First-principles data

With RPBE, we obtain for the (42-61) twin boundary in hcp Ru (remark: not checked against measurements) a work of separation of 4.30 J/m².

Calculations on the Σ13 (31-40)[0001] symmetric tilt grain boundary in hcp Ti with RPBE (remark: not checked against measurements; a lower structure may exist; the work of separation may be too high; may not be converged; the boundary is a wide layer; the boundary was relaxed in a higher electronic state) yield a work of separation of 3.35 J/m².

With DFT (PBEsol), we obtain for the bcc-Mo(110)/Cl/fcc-Cu(111) heterostructure with chlorine at an areal density of 7.8 atoms/nm² (stacking from bottom to top, 11:14 coincidence cell, strain ≤ 1.7%, close-packed rows rotated by 4° from one crystal to the next) (remark: the same calculation in r2SCAN missed its lab check; an idealized interface) a work of separation (at the weakest cut) of 1.25 J/m².

Calculations on the bcc Mo(001)/O (6.7 atoms/nm²)/bcc Mo(001) interface (bottom-to-top order, close-packed directions parallel) with DFT (r2SCAN) (remark: this method missed its lab check; an idealized interface; it has moments that may be an artifact) yield a work of separation (at the weakest cut) of 4.02 J/m².

Calculations on the Σ25 (430)[001] symmetric tilt grain boundary in rock-salt ZrN with DFT (r2SCAN) (remark: not checked against measurements; may depend on the cell's size) yield a work of separation of 2.72 J/m².

With DFT (r2SCAN), we obtain for the Σ33(118)[1-10] symmetric tilt GB in fcc Cu (remark: not checked against measurements; a lower structure may exist; may depend on the cell's size) a work of separation of 3.10 J/m².

With DFT (r2SCAN), we obtain for the Σ55 (9-52)[11-2] symmetric tilt grain boundary in bcc W (remark: not checked against measurements) a work of separation of 5.03 J/m².

With DFT (r2SCAN), we obtain for the coincidence interface of RuAl(110) with Al-terminated α-Al2O3(0001) (8:5 surface unit cells, twist angle 0°, in-plane strain in Al2O3 of 2.3% and 0.3%) (remark: this method missed its lab check; an idealized interface; a lower structure may exist; the conductor's atoms have changed the termination; the work of separation splits a layer arbitrarily; the interface was relaxed in a higher electronic state) a work of separation (each face keeping its interfacial atoms) of 2.54 J/m².

Calculations on the (31-42) twin boundary in Mg-type Os with DFT (r2SCAN) (remark: not checked against measurements) yield a work of separation of 5.67 J/m².

With DFT (PBEsol), we obtain for the Σ21 (111) twist grain boundary in fcc Au (remark: not checked against measurements) a work of separation of 1.80 J/m².

Calculations on the Σ51 (551)[1-10] symmetric tilt grain boundary in rock-salt TiN with RPBE (remark: not checked against measurements) yield a work of separation of 1.86 J/m².

With RPBE, we obtain for the Σ13 (320) twin boundary in B20 CoSi (remark: not checked against measurements; the cut leaves faces that lie above the crystal's plain ones) a work of separation of 3.07 J/m².

Calculations on the Σ7 (21-30) twin boundary in WC-type TaN with RPBE (remark: not checked against measurements; a lower structure may exist) yield a work of separation of 4.10 J/m².

With DFT (PBEsol), we obtain for the Σ83 (735)[11-2] symmetric tilt grain boundary in diamond-cubic Si (remark: not checked against measurements; the cut leaves faces that lie above the crystal's plain ones) a work of separation of 2.44 J/m².

With DFT (r2SCAN), we obtain for the Σ29(423) symmetric tilt grain boundary about the [11-2] axis in fcc Rh (remark: not checked against measurements) a work of separation of 3.79 J/m².

Calculations on the Σ3 (110) twist grain boundary in CsCl-type RuAl with RPBE (remark: not checked against measurements) yield a work of separation of 3.54 J/m².

With DFT (PBEsol), we obtain for the Σ51 (117)[1-10] symmetric tilt grain boundary in CsCl-type NiAl (remark: not checked against measurements) a work of separation of 4.02 J/m².

With DFT (r2SCAN), we obtain for the Σ29 (423)[11-2] symmetric tilt grain boundary in CsCl-type RhAl (remark: not checked against measurements) a work of separation of 3.10 J/m².

With DFT (r2SCAN), we obtain for the Σ19 (331)[1-10] symmetric tilt grain boundary in fluorite CoSi2 (remark: not checked against measurements; may include another fault beside the boundary; a lower structure may exist) a work of separation of 2.86 J/m².

With DFT (PBEsol), we obtain for the Σ51 (1 1 10)[1-10] symmetric tilt grain boundary in bcc Ta (remark: not checked against measurements) a work of separation of 4.70 J/m².

Calculations on the (11-22) twin boundary of MoP in its WC-type structure with RPBE (remark: not checked against measurements) yield a work of separation of 2.75 J/m².

Calculations on the (11-24) twin–matrix interface in WC-type WC with DFT (PBEsol) (remark: not checked against measurements; a lower structure may exist) yield a work of separation of 5.85 J/m².

Calculations on the Σ19 (331)[1-10] symmetric tilt grain boundary in fcc Ir with RPBE (remark: not checked against measurements) yield a work of separation of 3.64 J/m².

Calculations on the Σ3 (331)/(5 5 11)[1-10] asymmetric tilt grain boundary in fcc Al with DFT (PBEsol) (remark: not checked against measurements) yield a work of separation of 2.05 J/m².